Calculated properties

bare TiN(100) versus amorphous Si3N4 with 4.3 NH2 and 4.3 NH per nm², initial uptake of (1-ethyl-1,4-cyclohexadiene)(ethylbenzene)ruthenium after the inhibitor pyridine (100 Pa; a full layer wherever it stays), precursor at 10 Pa by transition-state theory on rev-vdW-DF2//r2SCAN+rVV10 (no better than guessing on published processes) (remark: this method missed its lab check on sticking probabilities; first steps on ideal surfaces, not a film's selectivity; one patch of a glass that a learned potential made; the limits are for a further step that takes 1 s or no time; the slab has a lower form; this approach missed its lab check on selectivity; uptake on Si3N4 is rough; uptake on TiN(100) may be too low) => lower end of the estimated range of log10 of the TiN(100) versus Si3N4 uptake-rate ratio at 150 °C -57.9, lower end of the estimated range of log10 of the TiN(100) versus Si3N4 uptake-rate ratio at 250 °C -46.5, lower end of the estimated range of log10 of the TiN(100) versus Si3N4 uptake-rate ratio at 350 °C -38.9, upper bound on log10(r_TiN(100)/r_Si3N4) at 150 °C -51.8, upper bound on log10(r_TiN(100)/r_Si3N4) at 250 °C -42.3, upper bound on log10(r_TiN(100)/r_Si3N4) at 350 °C -35.9